* CoSi2 (space group Fm-3m, #225), freestanding 0.61-nm-thick (111)-oriented thin film, 6 atomic layers, both faces Si-terminated and cut 0.77 Å above the next Co layer, with 8.2 O atoms/nm² adsorbed in an ordered layer on the top face: PBEsol on rescaled r2SCAN geometries N(EF) per atom of the conductor 0.603 states/(eV atom)
* GaAs (space group F-43m, #216), under a constant hydrostatic pressure of 4 GPa, in tension along [100], other stresses relaxed, stress and strain counted from the hydrostatic state: RPBE tensile stress (true) at 1% extension 0.76 GPa, tensile stress (true) at 2.5% extension 1.99 GPa, tensile stress (true) at 5% extension 4.11 GPa, tensile stress (true) at 7.5% extension 6.26 GPa, tensile stress (true) at 10% extension 8.47 GPa, tensile stress (true) at 12.5% extension 10.6 GPa